Simulation summary

Formula; Space group; Method; Result
Fr1 In1 O8 S2; No. 12; r2SCAN meta-GGA; "hole mass along the b-axis 2.9 m_0; hole effective mass at 2° from the a axis 6.0 m_0"
BaTh2NpN5; Immm; r2SCAN meta-GGA; "mh* along c 0.92 m_0; m*h,a 3.1 m_0; hole mass along the b-axis 6.1 m_0"
Y3CmZr4O14; R-3m; r2SCAN meta-GGA; mh (∥ ab) 6.1 m_0
As1 F4 Na1; No. 14; r2SCAN+rVV10; "hole mass along the b-axis 3.8 m_0; hole mass 4° off [101̄] 4.3 m_0; [101] hole mass 6.3 m_0"
Mg1 O10 V4; No. 6; r2SCAN+U; hole mass along the b-axis 3.7 m_0
Bi1 Rb3 S6 Tm2; No. 12; r2SCAN+rVV10; "m*h,a 0.95 m_0; hole mass along the b-axis 1.1 m_0; hole effective mass perpendicular to the ab plane 13 m_0"
Cl7 Cs3 Ge1; No. 127; r2SCAN+rVV10; "mh (∥ ab) 4.9 m_0; mh* along c 3.3 m_0"
Sr2ZnSe3; Pnma; r2SCAN+rVV10; "mh* along c 0.82 m_0; m*h,a 0.95 m_0; hole mass along the b-axis 2.1 m_0"